Simulation summary

| formula | case | functional | Si–Si(leaving group) Wiberg bond index | IAO atomic charge at the Si centre [e] | intrinsic atomic orbital (IAO) charge of the departing silicon [e] | bond order (Wiberg) of the nascent Si–F bond |
|---|---|---|---|---|---|---|
| the first transition state in the aqueous cleavage of the Si-Si bond of Si(SiH3)(OH)2-SiH3 (a cluster model of silicon) by HF | 2 further explicit waters, etchant at 1 mol/L, associative path; at this point: Si-F forms and 2 H transfers | ωB97M-V/SMD//B3LYP-D4 | 0.92 | 1.12 | 0.33 | 0.31 |